Calculated properties

- ordered Ta$_{0.5}$Nb$_{0.5}$Ir (P4/mmm, tetragonal), +1.6% biaxial strain in the (001) plane, other dimensions held: PBE theoretical bandgap energy 0.00 eV